{"formula": "trigonal Br6In2Zr", "sg": "No. 164", "xc": "rVV10", "electron effective mass [electron masses]": 0.82}
{"formula": "tetragonal BiLiOSe", "sg": "No. 129", "xc": "rVV10", "electron effective mass [electron masses]": 0.28}
{"formula": "cubic AsBa2O6Ta", "sg": "No. 225", "xc": "OFR2", "electron effective mass [electron masses]": 0.65}
{"formula": "monoclinic ordered Ba0.5Sr0.5CO3", "sg": "No. 11", "xc": "r²SCAN+rVV10", "electron effective mass [electron masses]": 0.82}
{"formula": "cubic BiIO6Rb2", "sg": "No. 225", "xc": "DFT (PBEsol)", "electron effective mass [electron masses]": 0.29}
{"formula": "trigonal Mg2O2PbS2Sr", "sg": "No. 156", "xc": "rVV10", "electron effective mass [electron masses]": 0.36}
{"formula": "tetragonal CaO8W2Zn", "sg": "No. 82", "xc": "DFT (PBEsol)", "electron effective mass [electron masses]": 0.91}
{"formula": "CaAgPO4", "sg": "I-4", "xc": "AM05", "electron effective mass [electron masses]": 0.58}
{"formula": "monoclinic Ca4CdCuO6", "sg": "No. 12", "xc": "AM05+U", "electron effective mass [electron masses]": 1.88}
{"formula": "BaPb2SrO4", "sg": "Cmmm", "xc": "LDA (VWN)", "remark": "doubtful", "electron effective mass [electron masses]": 0.14}
{"formula": "orthorhombic Cs2P2Sn", "sg": "No. 72", "xc": "r2SCAN meta-GGA", "electron effective mass [electron masses]": 0.93}
{"formula": "MgZnCd2TeSe3", "sg": "Cm", "xc": "PBEsol+D3(BJ)", "electron effective mass [electron masses]": 0.09}
{"formula": "orthorhombic ordered ZnS0.6Te0.4", "sg": "No. 44", "xc": "DFT-LDA", "electron effective mass [electron masses]": 0.11}
{"formula": "rhombohedral CaSnTe2", "sg": "No. 166", "xc": "DFT-LDA", "electron effective mass [electron masses]": 0.18}
{"formula": "monoclinic As2Ba3Br3PSr3", "sg": "No. 8", "xc": "r2SCAN meta-GGA", "remark": "doubtful", "electron effective mass [electron masses]": 0.47}
{"formula": "triclinic HgMg3S2Se4Zn2", "sg": "No. 1", "xc": "r²SCAN+D4", "electron effective mass [electron masses]": 0.19}
{"formula": "orthorhombic BaBr6CdSr", "sg": "No. 44", "xc": "DFT (PBEsol)", "electron effective mass [electron masses]": 0.45}
{"formula": "In2S2Te", "sg": "I41md", "xc": "r2SCAN meta-GGA", "electron effective mass [electron masses]": 0.25}
{"formula": "orthorhombic BiO7Y3", "sg": "No. 63", "xc": "AK13", "electron effective mass [electron masses]": 0.95}
{"formula": "tetragonal Se5SnZn4", "sg": "No. 82", "xc": "DFT-LDA", "electron effective mass [electron masses]": 0.51}
{"formula": "orthorhombic Cu2O3", "sg": "No. 43", "xc": "HSE06 hybrid DFT", "electron effective mass [electron masses]": 1.03}
{"formula": "orthorhombic Ba4Cl5Sb", "sg": "No. 71", "xc": "vdW-DF-C09", "electron effective mass [electron masses]": 0.40}
{"formula": "tetragonal CdK2O4Sn", "sg": "No. 82", "xc": "vdW-DF3-opt2", "electron effective mass [electron masses]": 0.36}
{"formula": "Cu2Ga2SSe3", "sg": "C2", "xc": "AM05", "electron effective mass [electron masses]": 0.06}
{"formula": "monoclinic Li2S2SeSi", "sg": "No. 9", "xc": "DFT-LDA", "remark": "doubtful", "electron effective mass [electron masses]": 0.47}
{"formula": "CdSiPBi", "sg": "I212121", "xc": "HSE06 hybrid DFT", "electron effective mass [electron masses]": 0.04}
{"formula": "stannite Ag2S4SiZn", "xc": "WC", "electron effective mass [electron masses]": 0.19}
{"formula": "rhombohedral InO8Sc3Zn2", "sg": "No. 166", "xc": "r2SCAN meta-GGA", "electron effective mass [electron masses]": 0.37}
{"formula": "orthorhombic ordered MgCl1.5Br0.5", "sg": "No. 25", "xc": "GLLB-SC", "electron effective mass [electron masses]": 0.42}
{"formula": "monoclinic ordered Sr3As0.5P1.5", "sg": "No. 8", "xc": "TASK", "electron effective mass [electron masses]": 0.43}
{"formula": "monoclinic Al2NiS4", "sg": "No. 12", "xc": "rVV10", "electron effective mass [electron masses]": 1.32}
{"formula": "rhombohedral HI2K", "sg": "No. 166", "xc": "vdW-DF2", "remark": "doubtful: it relaxed to a cell whose proportions differ from the given one's by over 8%", "electron effective mass [electron masses]": 0.42}